Computed values

compound, symmetry, case, theory, remark, result
Li5GaS4, #11, "I substituting for S (I_S) (site 1 of 3), 1 in 16", r²SCAN+D3(BJ)-ATM, -, net spin magnetic moment per cell 1 Bohr magnetons; highest spin moment of any atom 0.247 Bohr magnetons
CuAlSTe, #24, "Co substituting for Al (Co_Al), 1 in 8", r²SCAN, -, net spin magnetic moment per cell 2.099 Bohr magnetons; highest spin moment of any atom 2.205 Bohr magnetons
BaH2O7Cl2, C2/c, "Te substituting for Cl, 1 in 4", r²SCAN+D4, -, net spin magnetic moment per cell 1 Bohr magnetons; highest spin moment of any atom 0.209 Bohr magnetons
Li2MgGeS4, I-4, "Sb substituting for Ge, 1 in 5", r²SCAN, -, net spin magnetic moment per cell 1 Bohr magnetons; highest spin moment of any atom 0.153 Bohr magnetons
alpha-Cu3V2O8, -, "Al substituting for Cu (Al_Cu) (4-fold site), 1 in 6", r²SCAN, -, net spin magnetic moment per cell 4 Bohr magnetons; highest spin moment of any atom 0.637 Bohr magnetons
I, #13, "neutral vacancy (V_I) (site 2 of 2), 32-atom cell", rVV10, -, net spin magnetic moment per cell 0.991 Bohr magnetons; highest spin moment of any atom 0.160 Bohr magnetons
Mg2Y3CrS8, #166, "As substituting for S (As_S) (next to 1 Mg and 3 Y), 1 in 16", r²SCAN, doubtful, net spin magnetic moment per cell 7 Bohr magnetons
YFe4As2, P42/mnm, "Si substituting for As, 1 in 8", SOGGA, doubtful, net spin magnetic moment per cell 34.88 Bohr magnetons
LiTl2GaF6, #164, "neutral F-site vacancy (V_F), 30-atom cell", PBEsol, -, net spin magnetic moment per cell 1 Bohr magnetons; highest spin moment of any atom 0.126 Bohr magnetons
Ag2MnSnS4, #121, "Co substituting for Ag (Co_Ag), 1 in 8", r²SCAN, -, net spin magnetic moment per cell 22.05 Bohr magnetons; highest spin moment of any atom 4.319 Bohr magnetons
BaSr2MgSi2O8, #164, "Ga substituting for Si (Ga_Si), 1 in 6", r²SCAN, -, net spin magnetic moment per cell 1 Bohr magnetons; highest spin moment of any atom 0.287 Bohr magnetons
CaVO2, #12, "Ti substituting for vanadium (Ti_V), 1 in 8", PBEsol+U, "doubtful: the moment doesn't fit the electron count, so bands are partly filled on this k-mesh", net spin magnetic moment per cell 1.125 Bohr magnetons; highest spin moment of any atom 2.361 Bohr magnetons